We ran r2SCAN meta-GGA on the V6Mo(1 0 0) surface (No. 12) (13.3 Å slab) and found that its mean distance to the nearest neighbour is 2.488 Å, its distance between the film's outermost nuclei is 12.05 Å and its shortest distance between two atoms is 2.276 Å.
When the Nb2CuSi2(0 1 0) surface (No. 71) (12.9 Å slab) is calculated with r2SCAN meta-GGA, the mean distance to the nearest neighbour is 2.438 Å, the distance between the film's outermost nuclei is 12.57 Å and the shortest distance between two atoms is 2.254 Å.
When the RuCoNi(1 0 0) surface (No. 12) (15.7 Å slab) is calculated with r2SCAN meta-GGA, the mean distance to the nearest neighbour is 2.476 Å, the distance between the film's outermost nuclei is 13.80 Å and the shortest distance between two atoms is 2.430 Å.
We ran r2SCAN meta-GGA on the (11-20) surface of 6R-CaSi2 (R-3m) (7.7 Å film) and found that its mean distance to the nearest neighbour is 2.521 Å, its distance between the film's outermost nuclei is 6.273 Å and its shortest distance between two atoms is 2.271 Å.
When the Ti2CSb(11-20) surface (No. 166) (6.4 Å slab) is calculated with r2SCAN meta-GGA, the mean distance to the nearest neighbour is 2.272 Å, the distance between the film's outermost nuclei is 5.384 Å and the shortest distance between two atoms is 2.035 Å.
We ran GGA-PBEsol on the Ba2ZnBi2(1 0 0) surface (No. 36) (7.3 Å slab) and found that its mean distance to the nearest neighbour is 3.019 Å, its distance between the film's outermost nuclei is 6.574 Å and its shortest distance between two atoms is 2.657 Å.
We ran r2SCAN+D3(BJ) on a sheet of 3R-WS2 (R3m) (2 layers) and found that its mean distance to the nearest neighbour is 2.406 Å, its height between the outermost atoms is 9.340 Å and its mean spacing of the layers is 6.217 Å.
We ran HSE06 hybrid DFT on the Mg2Cd3S4Se(1 0 0) surface (No. 44) (8.2 Å slab) and found that its mean distance to the nearest neighbour is 2.457 Å, its distance between the film's outermost nuclei is 7.285 Å and its shortest distance between two atoms is 2.383 Å.